{"formula": "lead bismuth gold sulfide (Pb₃BiAuS₅)", "sg": "Cm", "xc": "HSE06", "computed bandgap [eV]": 1.44}
{"formula": "yttrium heptatantalate", "sg": "Pm", "xc": "HSE06", "heat of formation [eV atom⁻¹]": -3.03}
{"formula": "Zn₄Al₁₃O₂₂(NO₂)₂F", "sg": "P1̄", "case": "element: N", "xc": "the Bethe-Salpeter equation for an X-ray absorption spectrum (on r2SCAN's bands)", "N K-edge XANES first-peak cross section (BSE) [Mb]": 7.62}
{"formula": "bismuth gold oxide (BiAu₃O₆)", "sg": "C2/m", "case": "temperature: 300", "xc": "Boltzmann equation in PET-MAD, on a structure that the potential relaxed and DFT didn't", "relative coherence contribution to the lattice thermal conductivity at 300 K (BTE, machine-learned potential) [%]": 5.57, "four-phonon scattering fraction for heat-carrying phonons at 300 K (BTE, MLIP) [%]": 11.1, "phonon MFP at 50% of cumulative κ_L at 300 K from the Boltzmann transport equation with an MLIP [nm]": 29.4, "lattice contribution to the a-axis thermal conductivity at 300 K (MLFF + BTE) [W m-1 K-1]": 4.74, "MLIP-BTE κ_l ∥ b at 300 K [W m-1 K-1]": 6.52, "κ_ph ∥ c (300 K, BTE, ML potential) [W m-1 K-1]": 3.03}
{"formula": "wolframite-type iron vanadate", "case": "start: r²SCAN", "xc": "spin-polarised G₀W₀@r2SCAN", "energy of the lowest unoccupied d state above the CBM (G0W0 from r2SCAN) [eV]": 0.00}
{"formula": "zinc gold indium telluride (Zn₂AuInTe₄)", "sg": "I4̄2m", "case": "temperature: 600, bands: hse06, carriers: holes, doping: 19", "xc": "AMSET without the carriers' screening of phonons (r2SCAN's bands fitted to HSE06's, with spin-orbit coupling)", "p-type carrier mobility at 600 K computed with AMSET [cm²/(V s)]": 51, "hole mobility μ_h at 600 K along the second-highest-mobility axis (AMSET) [cm²/(V s)]": 54, "ratio of POP to total scattering rate for holes in the pristine crystal at T = 600 K [%]": 95, "hole POP scattering rate at 600 K (undoped crystal) [per ps]": 64.6, "AMSET carrier mobility at a p-type doping level of 10¹⁹ cm⁻³ and T = 600 K [cm²/(V s)]": 43, "p-type conductivity at p = 10¹⁹ cm⁻³ and 600 K (AMSET) [S/cm]": 68}
{"formula": "strontium osmium molybdenum oxide (Sr₂OsMoO₆)", "sg": "P2₁/c", "xc": "r2SCAN+U", "incompressibility [GPa]": 176}
{"formula": "Mg₂Zn intermetallic", "sg": "Pnnm", "xc": "r²SCAN", "incompressibility [GPa]": 46}
{"formula": "hafnium beryllium boride (Hf₂BeB)", "sg": "Amm2", "case": "(001)-oriented surface", "xc": "r²SCAN", "surface formation energy [J/m^2]": 1.79}
{"formula": "cesium lanthanum sulfide (Cs₂LaS₂)", "sg": "R3̄m", "xc": "vdW-DF3-opt2", "total magnetic moment per atom [μ_B/atom]": 0.00}
{"formula": "strontium calcium magnesium telluride (Sr₅Ca₄MgTe₁₀)", "sg": "P1̄", "xc": "r²SCAN", "total magnetic moment per atom [μ_B/atom]": 0.00}
{"formula": "cesium rubidium bismuth telluride (Cs₂RbBiTe₃)", "sg": "P2₁3", "xc": "r2SCAN+rVV10", "highest principal lattice thermal conductivity (LTC) at 300 K from an r2SCAN phonon BTE calculation [W m-1 K-1]": 0.22}
{"formula": "scandium tantalum carbide (Sc₂TaC₃)", "sg": "Immm", "xc": "r²SCAN", "computed bandgap [eV]": 0.00}
{"formula": "Y₃O₃N", "sg": "R3̄m", "xc": "HSE06", "computed bandgap [eV]": 3.34}
{"formula": "Ta3Be2AlC", "sg": "Fd-3m", "xc": "r²SCAN", "total magnetic moment per atom [μ_B/atom]": 0.00}
{"formula": "mercury cadmium selenide (HgCd₃Se₄)", "sg": "P4̄m2", "case": "temperature: 300, mass of: Hg, mass: 112.4", "xc": "Boltzmann equation in r2SCAN+rVV10, with Hg's mass set to 112.4", "coherence fraction κ_C/(κ_P + κ_C) at 300 K from r2SCAN BTE calculations with one element's mass modified [%]": 12.07, "four-phonon contribution to the total scattering rate of heat-carrying phonons at 300 K with one element's mass modified (BTE, r2SCAN) [%]": 39.4, "Λ_50 at 300 K (phonon BTE, r2SCAN, mass of one element changed) [nm]": 7.1, "lattice thermal conductivity along the a axis at 300 K from the Boltzmann transport equation in r2SCAN with the atomic mass of one element changed [W m-1 K-1]": 1.16, "κ_L along b at 300 K (r2SCAN, phonon BTE, modified mass for one element) [W m-1 K-1]": 1.16, "phonon thermal conductivity in the c direction at 300 K from the BTE with r2SCAN force constants and one element assigned a different mass [W m-1 K-1]": 1.07}
{"formula": "Hf₂Co₃InSn intermetallic", "sg": "R3m", "xc": "r²SCAN", "crystal density [g/cm3]": 10.92, "energy relative to competing phases [meV/atom]": 48, "E_coh per atom [eV atom⁻¹]": 4.97, "electronic density of states at the Fermi level N(E_F) [per eV per atom]": 0.32}
{"formula": "Na7Ca2Pd", "sg": "P4/nmm", "case": "(110) surface", "xc": "r²SCAN", "surface formation energy [J/m^2]": 0.33}
{"formula": "KCaAu10", "sg": "Pmmm", "xc": "r²SCAN", "electron-phonon resistivity at 300 K [μΩ·cm]": 13.3}
{"formula": "Ru₂ZnIn₄Sn intermetallic", "sg": "P4₂/m", "case": "temperature: 600, bands: hse06, carriers: holes, doping: 19", "xc": "r2SCAN's bands fitted to HSE06's (with spin-orbit coupling)", "bandgap of the input band structure (HSE06 with SOC) [eV]": 0.50}
{"formula": "Li₆Zn₂In₄Ga₈Se₁₂S₅", "sg": "P3̄m1", "xc": "r2SCAN with independent particles and HSE06's gap, at long wavelengths", "zero-frequency birefringence at the independent-particle level": 0.024}
{"formula": "scandium titanium nitride (ScTi₂N₃)", "sg": "I4/mmm", "xc": "r²SCAN", "crystal density [g/cm3]": 5.03, "energy relative to competing phases [meV/atom]": 26, "E_coh per atom [eV atom⁻¹]": 6.63, "electronic density of states at the Fermi level N(E_F) [per eV per atom]": 0.35}
{"formula": "BaFe2As2", "sg": "I4/mmm", "xc": "r2SCAN+DMFT at 600 K with a fixed double counting, paramagnetic, with an assumed rate for phonons", "electrical resistivity at 600 K from dynamical mean-field theory [μΩ·cm]": 288}
{"formula": "Be₂SiS₄", "sg": "Pmn2₁", "xc": "r2SCAN+rVV10 with the gap of HSE06, with independent particles", "highest principal refractive index n_max (λ → ∞)": 2.30, "single-oscillator energy E_0 [eV]": 7.8}
{"formula": "ScSbTe₂I₂", "sg": "C2/m", "xc": "r2SCAN+D4", "total magnetic moment per atom [μ_B/atom]": 0.00}
{"formula": "TlNbI3Br3", "sg": "R3", "case": "(11-23) surface", "xc": "r2SCAN+rVV10", "surface formation energy [J/m^2]": 0.17}
{"formula": "scandium titanium nitride (ScTi₃N₃)", "sg": "Cm", "case": "(201)-oriented surface", "xc": "r²SCAN", "surface formation energy [J/m^2]": 2.06}
{"formula": "V₂GaAl₅ intermetallic", "sg": "P4/mmm", "xc": "r²SCAN", "atomic volume [Å3/atom]": 14.4}
{"formula": "MgMo2O7", "sg": "C2/c", "xc": "r2SCAN+U", "crystal density [g/cm3]": 2.63, "energy relative to competing phases [meV/atom]": 45}
{"formula": "cesium silver fluoride (CsAgF₂)", "sg": "P4/mmm", "xc": "HSE06 with spin-orbit coupling where it matters, at 300 K", "valence-band DOS effective mass m_d* from HSE06 [mₑ]": 3.74}
{"formula": "vanadium oxytrifluoride", "sg": "P2₁/c", "xc": "r²SCAN", "incompressibility [GPa]": 13}
{"formula": "SrZr(BO₃)₂", "sg": "R3̄", "xc": "r²SCAN", "incompressibility [GPa]": 110}